## chalcopyrite-type CuPN2, nitrogen-site germanium (GeN), x_Ge = 5%
HISS results
calculated occupied-unoccupied gap: 1.137 eV
total magnetic moment per cell: 1 μB
maximum local spin moment: 0.163 μB

## TiTaCo2Al2Ni2 [Cm]
MACE-MPA-0 (machine-learned potential) results
remark: doubtful: the cell and its end members may not have kept one structure
energy of mixing ΔE_mix (reference states: TiTaCo2Al4 and TiTaCo2Ni4, both in space group Pmm2): -7.293 meV per atom